compound	case	functional	remark	ionisation energy [eV]
ordered InSe0.75S0.25	2D slab, +4% biaxial strain in its plane	HSE06@PBE	doubtful	6.21
gallium telluride	2D slab, on the lattice of GaSe	LDA	-	4.41
gallium selenide	2D slab	LAK	-	6.04
cobalt chloride	2D slab, +0.5% uniaxial strain in its plane, at right angles to a shortest lattice vector	PBE	-	6.28
SnGeBi4Te8	sheet	rSCAN	doubtful	5.41
YCl3	sheet, +1.5% biaxial strain in its plane	r2SCAN	-	8.78
vanadium(III) oxybromide	2D slab	r2SCAN+rVV10	-	5.55
SnSSe	2D slab, +1.5% uniaxial strain in its plane, at right angles to a shortest lattice vector	MS2	-	6.36
In4Te2SeS	2D slab	HSE06@PBE	doubtful	5.68
InAlO3	2D slab, on the lattice of GaAlO3	HSEsol	doubtful	9.77
tin disulfide	2D slab	PBE	-	6.81
ZnGeBr5Cl	2D slab	LAK	doubtful	7.39